Within DFT-HSE06, tetragonal BaAgSeF (P4/nmm) is found to have a calculated band gap of 2.3 eV.
Within DFT-PBEsol, cubic Mg4Pt3AuSb4 (P-43m) is found to have a bulk modulus of 95 GPa.
Within r2SCAN+D3(BJ), InGaS2 (R3m) (remark: without LO-TO splitting) is found to have a highest zone-center phonon frequency of 340 cm⁻¹.
Within DFT-r2SCAN, orthorhombic ZnHgSTe (Pmm2) is found to have a formation energy of -0.5 eV per atom.
Within DFT-PBEsol, hexagonal FeSi (P6/mmm) (constrained to the FeGe lattice) is found to have a lowest optical phonon at the zone centre (negative if imaginary) of 168.9 cm⁻¹.
Within LDA (VWN), tetragonal Co2AuIn (P4/mmm) is found to have a density of states within about 0.2 eV of the Fermi level of 1.308 states/eV per atom, a mean Fermi velocity of 1.754 10⁵ m/s, a spin polarisation near the Fermi level of -78.26 % and a largest spin moment on one atom of 1.014 μB.
cubic TaRuCoCu (F-43m) was studied in DFT-PBEsol, where its bulk modulus equals 245 GPa.
Within DFT-PBEsol, rhombohedral SrBaNBr (R-3m) is found to have an elastic constant C33 of 87.53 GPa, an elastic constant C44 of 24.86 GPa, a Poisson's ratio (Hill average) of 0.279, a longitudinal speed of sound in a polycrystal of 3.914 km/s, a transverse speed of sound in a polycrystal of 2.166 km/s and an elastic Debye temperature of 243.0 K.
Within DFT-PBEsol, YScO3 (Imma) (at 10 GPa) is found to have a lowest optical phonon at the zone centre (negative if imaginary) of -120.9 cm⁻¹, a mean electronic relative permittivity of 4.799 and a long-wavelength refractive index (mean over directions) of 2.191.
Within r2SCAN+rVV10, D0a NbNi3 (uniaxial [010] strain of -2%) is found to have a density of states within about 0.2 eV of the Fermi level of 0.602 states/eV per atom, an energy relative to the unstrained cell of 4.935 meV/atom and a uniaxial stress, positive in tension of -6.847 GPa.
Within r2SCAN0, rhombohedral CsI2Cl (R-3m) is found to have a volume of 45 Å³ per atom.
Within DFT (LDA), hexagonal KCaScF6 (P-6) is found to have a calculated smallest direct gap of 6.447 eV.
Within DFT-PBEsol, tetragonal TiV5Sn2 (P-4m2) is found to have a formation energy of -0.1 eV per atom.
Within DFT-r2SCAN, orthorhombic Ag2TiS3 (Cmc21) is found to have a hole mass (harmonic mean over directions) of 0.711 m_e, a shear modulus (Hill average) of 10.43 GPa, a Young's modulus (Hill average) of 29.03 GPa, a Poisson's ratio (Hill average) of 0.391 and a longitudinal speed of sound in a polycrystal of 3.636 km/s.
Within r2SCAN+SOC, Ag3BiSe4 (I-42m) is found to have a volume of 28 Å³ per atom.
Ga3Al3TeSe2S3 (P31m) (+1% biaxial strain in the (0001) plane) was studied in r2SCAN+D3(BJ) (remark: without LO-TO splitting), where its highest zone-center phonon frequency equals 420 cm⁻¹.
ScAlB2N4 (Pm) was studied in DFT-PBEsol, where its hole mass (harmonic mean over directions) equals 1.239 m_e and its highest zone-centre vibration of the computed cell equals 1061 cm⁻¹.
cubic TaRuNiAl (F-43m) was studied in HISS, where its lowest optical phonon at the zone centre (negative if imaginary) equals 149.2 cm⁻¹.
Within SG4, tetragonal Mo8Pd (I4/mmm) (constrained to the Nb8Pd lattice) is found to have a density of states within about 0.2 eV of the Fermi level of 1.041 states/eV per atom.
Within PET-OMat-S (machine-learned potential), tetragonal BaTiN2 (P4/nmm) is found to have a bulk modulus of 96 GPa.
cubic TaAl3 (Pm-3m) was studied in DFT-HSE06, where its density of states within about 0.2 eV of the Fermi level equals 0.474 states/eV per atom and its mean Fermi velocity equals 6.172 10⁵ m/s.
rhombohedral Al5P3NSb (R3m) was studied in SevenNet-0 (machine-learned potential), where its formation energy equals -0.4 eV per atom.
tetragonal MnCoAl (P4/nmm) was studied in DFT (LDA), where its net magnetic moment equals 0.5 μB per atom.
trigonal TaMo3C2N2 (P3m1) was studied in DFT-HSE06, where its calculated band gap equals 0.0 eV.